DFT results

| Formula | Symmetry | Theory | K0 [GPa] |
|---|---|---|---|
| SrMgZn₂(NH₂)₃F₅ | P1, #1 | DFT-r2SCAN | 21 |
| LiAg₃O₄ | P4̄3n, #218 | DFT-r2SCAN | 128 |
| Gd2TaSnC2 | P63/mmc | DFT-r2SCAN | 124 |
| Ba3ScPt2Zn2O3 | P4/nmm | DFT-r2SCAN | 55 |
| MgHgZn₂Te₄ | I4̄2m, #121 | r2SCAN+rVV10 | 46 |
| MnTa12Mo11O48 | Fmmm | r2SCAN+U | 223 |
| KCu₃S₂ | P3̄m1, #164 | DFT-r2SCAN | 20 |
| K2PdSi5S12 | P4/n | DFT-r2SCAN | 17 |
| Hg4Zn3BeSe8 | C2 | r2SCAN+rVV10 | 61 |
| Au₃Ti₆N₄ | P3m1, #156 | DFT-r2SCAN | 198 |
| Sn₄Se₃S₅ | P3m1, #156 | r2SCAN+rVV10 | 34 |
| Zr₅CN₄ | C2/m, #12 | DFT-r2SCAN | 255 |
| Rh2SnTe | P21 | r2SCAN+rVV10 | 125 |
| K₆Hf₁₂N₁₇ | P2/m, #10 | DFT-r2SCAN | 136 |
| HfVSi2 | Pbam | DFT-r2SCAN | 164 |
| LiScTe₂ | R3̄m, #166 | DFT-r2SCAN | 37 |